Calculated properties

crystal & space group & system & method & remark & density of states within about 0.4 eV of the Fermi level [states/eV per atom] \\
\hline
P₄Ru₆Y & P-6m2 & Ru(P)⁰ center (9-fold site), 33-atom cell & HSE06 & doubtful: the average over energy may be far from the value at the Fermi level itself, and can even change the other way & 0.306 \\
CuHfPd & P4/nmm & Ag(Pd) center, 1 in 8 & optB88-vdW & - & 0.337 \\
Al₅RhZr & P4/mmm & Zn(Al) center (12-fold site), 10% Zn & r2SCAN & - & 0.246 \\
auricupride (AuCu₃) & - & Rh(Cu) center, 16.7% Rh & HSE06 & - & 0.269 \\